First-principles data

Formula & Case & Theory & Remark & Result \\
\hline
Pca2_1 Hf$_{0.5}$Zr$_{0.5}$O$_{2}$ (111) slab in vacuum (5 cation layers) & polar axis c, Hf and Zr in alternate planes, at -1.5% biaxial strain, with 1 × (OH⁻ added on the positive face and H⁺ added on the negative face) per 44 Å² cell & r²SCAN+rVV10 & not checked against measurements & effective coordination number in cation layer 1 (counted from the polarization's positive face) 6.1; effective coordination number in cation layer 2 (counted from the polarization's positive face) 6.8; effective coordination number in cation layer 3 (counted from the polarization's positive face) 6.8; effective coordination number in cation layer 4 (counted from the polarization's positive face) 6.8; effective coordination number in cation layer 5 (counted from the polarization's positive face) 5.9 \\
free-standing (110)-cut membrane of rutile-structured SnO$_{2}$ (P42/mnm) comprising 4 cationic layers & 2×1 surface supercell (43 Å²), each surface carrying 2 substitutional NH on O sites & r²SCAN+rVV10 & not checked against measurements & effective coordination number in cation layer 1 (counted from the surface, mean of both faces) 5.4; effective coordination number in cation layer 2 (counted from the surface, mean of both faces) 6.0 \\
a free-standing (110) film of 5 cation layers cut from polar orthorhombic (Pmn21) HfO2 & indexed on a 3.4 × 5.1 × 3.8 Å cell, with 1 HF taken up on each face per 47 Å² cell & r²SCAN+rVV10 & not checked against measurements & effective coordination number in cation layer 1 (counted from the surface, mean of both faces) 5.8; effective coordination number in cation layer 2 (counted from the surface, mean of both faces) 6.7; effective coordination number in cation layer 3 (counted from the surface, mean of both faces) 6.6 \\
c-CeO$_{2}$(110) (fluorite, Fm-3m, free-standing slab, 8 cation layers) & after adsorption of 4 HF per 42 Å² on each of the two surfaces & r²SCAN+rVV10 & not checked against measurements & effective coordination number in cation layer 1 (counted from the surface, mean of both faces) 7.0; effective coordination number in cation layer 2 (counted from the surface, mean of both faces) 7.9; effective coordination number in cation layer 3 (counted from the surface, mean of both faces) 8.0; effective coordination number in cation layer 4 (counted from the surface, mean of both faces) 8.0 \\
free-standing (101)-cut membrane of rutile-structured GeO$_{2}$ (P42/mnm) comprising 6 cationic layers & 2×1 supercell, 1 H$_{2}$O adsorbed on each surface per 46 Å² cell & r²SCAN+rVV10 & not checked against measurements & effective coordination number in cation layer 1 (counted from the surface, mean of both faces) 4.8; effective coordination number in cation layer 2 (counted from the surface, mean of both faces) 6.0; effective coordination number in cation layer 3 (counted from the surface, mean of both faces) 6.0 \\
freestanding ZrO$_{2}$ membrane with (100) faces and 7 cation layers, derived from the tetragonal P42/nmc polymorph & orientation given in the axes of a 3.6 × 3.6 × 5.2 Å cell, both faces clean & r²SCAN+rVV10 & not checked against measurements & effective coordination number in cation layer 1 (counted from the surface, mean of both faces) 5.6; effective coordination number in cation layer 2 (counted from the surface, mean of both faces) 6.7; effective coordination number in cation layer 3 (counted from the surface, mean of both faces) 5.9; effective coordination number in cation layer 4 (counted from the surface, mean of both faces) 7.2 \\
a free-standing (100) film of 3 cation layers cut from body-centred tetragonal (P42/mnm) AlN & indexed on a 5.3 × 5.3 × 3.1 Å cell, bare & r²SCAN+rVV10 & not checked against measurements & effective coordination number in cation layer 1 (counted from the surface, mean of both faces) 3.4; effective coordination number in cation layer 2 (counted from the surface, mean of both faces) 3.9 \\
free-standing (110) film of 16 cation layers cut from zinc blende (F-43m) GaN & orientation given in the axes of a 4.5 × 4.5 × 4.5 Å cell, both faces clean & r²SCAN+rVV10 & not checked against measurements & effective coordination number in cation layer 1 (counted from the surface, mean of both faces) 3.0; effective coordination number in cation layer 2 (counted from the surface, mean of both faces) 4.0; effective coordination number in cation layer 3 (counted from the surface, mean of both faces) 4.0; effective coordination number in cation layer 4 (counted from the surface, mean of both faces) 4.0; effective coordination number in cation layer 5 (counted from the surface, mean of both faces) 4.0; effective coordination number in cation layer 6 (counted from the surface, mean of both faces) 4.0 \\
freestanding corundum-type Al$_{2}$O$_{3}$ (α phase, R$\bar{3}$c) nanosheet with (10$\bar{1}$0) faces and a thickness of 12 cation layers & indices based on a 4.8 × 4.8 × 13.0 Å unit cell, F substituted for 2 O per 62 Å² on each face, 2 F per O removed & r²SCAN+rVV10 & not checked against measurements & effective coordination number in cation layer 1 (counted from the face with the higher vacuum level) 3.9; effective coordination number in cation layer 2 (counted from the face with the higher vacuum level) 5.1; effective coordination number in cation layer 3 (counted from the face with the higher vacuum level) 5.8; effective coordination number in cation layer 4 (counted from the face with the higher vacuum level) 5.8; effective coordination number in cation layer 5 (counted from the face with the higher vacuum level) 5.8; effective coordination number in cation layer 6 (counted from the face with the higher vacuum level) 5.8 \\
a free-standing (100) film of 6 cation layers cut from β (C2/m) Ga2O3 & indexed on a 12.2 × 3.0 × 5.8 Å cell, in-plane lattice relaxed, with areas as cut, bare & r²SCAN+rVV10 & not checked against measurements & effective coordination number in cation layer 1 (counted from the surface, mean of both faces) 4.5; effective coordination number in cation layer 2 (counted from the surface, mean of both faces) 4.9; effective coordination number in cation layer 3 (counted from the surface, mean of both faces) 4.9 \\
a free-standing (0001) film of 4 cation layers cut from hexagonal (P-3m1) La2O3 & indexed on a 3.9 × 3.9 × 6.1 Å cell, 2×2 cell, with 3 H2O taken up on each face per 53 Å² cell & r²SCAN+rVV10 & not checked against measurements; the film left that phase as it relaxed, and what it became depends on the search; the phase may yet survive in DFT & effective coordination number in cation layer 1 (counted from the surface, mean of both faces) 6.3; effective coordination number in cation layer 2 (counted from the surface, mean of both faces) 6.3 \\
(100) slab in vacuum with 8 cation layers cleaved from bulk rock-salt MgO (space group Fm-3m) & 2×2 supercell, 4 HF adsorbed on each surface per 35 Å² cell & r²SCAN+rVV10 & not checked against measurements; it may have no barrier to the lower form; sensitive to the arrangement of H; only metastable & effective coordination number in cation layer 1 (counted from the face with the higher vacuum level) 5.2; effective coordination number in cation layer 2 (counted from the face with the higher vacuum level) 6.0; effective coordination number in cation layer 3 (counted from the face with the higher vacuum level) 6.0; effective coordination number in cation layer 4 (counted from the face with the higher vacuum level) 6.0; effective coordination number in cation layer 5 (counted from the face with the higher vacuum level) 6.0; effective coordination number in cation layer 6 (counted from the face with the higher vacuum level) 6.0 \\
free-standing (101)-cut membrane of rutile-structured TiO$_{2}$ (P42/mnm) comprising 7 cationic layers & uncovered surfaces & r²SCAN+rVV10 & not checked against measurements & effective coordination number in cation layer 1 (counted from the surface, mean of both faces) 4.3; effective coordination number in cation layer 2 (counted from the surface, mean of both faces) 5.8; effective coordination number in cation layer 3 (counted from the surface, mean of both faces) 5.9; effective coordination number in cation layer 4 (counted from the surface, mean of both faces) 6.0 \\